Computed values

Compound, Symmetry, Theory, Lowest zone-center optical phonon frequency (negative if imaginary) [cm-1]
ordered Mg0.2Zn0.8O, I-4, rigid-ion Morse (force field), 163.5
NbTa2Ge6, C222, MACE-MPA-0 (machine-learned potential), 103.7
Pb5Se4Te, R-3m, GGA-PBEsol, 31.73
magnesium titanate, C2/m, SevenNet-l3i5+D3(BJ) (machine-learned potential), 118.0
ordered PtGe0.5Si0.5, Pmma, PET-OMAD-S (machine-learned potential), 20.12
PbSiGe2, R3m, PET-MAD-S 1.6 (machine-learned potential), 48.35
NiCoGeSi, Pmc21, PET-OMat-S (machine-learned potential), 127.3
PtAu2Cu9, P-3m1, EAM (force field), 56.36
ordered Mg0.5Hg0.25Zn0.25Te, R3m, PET-MAD-S 1.6 (machine-learned potential), 21.43
InGaAlP3, Imm2, PET-MAD-S 1.6 (machine-learned potential), 76.57
ordered CsBr0.5I0.5, P4/mmm, GGA-PBEsol, 38.28
ZnCuSSe, P3m1, PET-OMat-S (machine-learned potential), 61.65
SnGePCl, Pmn21, rev-vdW-DF2, -37.27
CoMnAs, Pmm2, PET-OMat-S (machine-learned potential), 86.28
SnNiCuAg, Pmn21, PET-OMat-S (machine-learned potential), 31.91
Ge2BiSbTe5, Cm, PET-OMat-S (machine-learned potential), -68.78
LaNi2SiGe, I4mm, SevenNet-0 (machine-learned potential), 74.97
ordered AlAs0.5Sb0.5, R3m, PET-OMat-S+D3(BJ) (machine-learned potential), 52.00
NbTa2C3, Immm, PET-OMat-S (machine-learned potential), 106.3
In3P2As, I-4m2, GGA-PBEsol, 53.26
Bi2PCl2I, Pmn21, SevenNet-l3i5+D3(BJ) (machine-learned potential), 26.43
AlGa2P2As, P3m1, PET-OMAD-S (machine-learned potential), 62.89
InScYN3, Imm2, r²SCAN+D3(BJ)-ATM, 125.1
SnPb4S2Te3, R-3m, GGA-PBEsol, -33.09